First-principles data

With GGA-PBEsol, we obtain for the band of the Si-H stretch of SiH3 bonded to Ge (2 modes per cell) at the reacting site after the step Si2H6(g) → SiH3* + SiH3* (at two bonded surface atoms (bare Ge and bare Ge)) on otherwise hydrogen-terminated Si(110) surface (A_cell = 1.3 nm²) (remark: not checked against measurements; the product may have lower forms) an infrared intensity per cell for polarization perpendicular to the surface of 0.3 km/mol.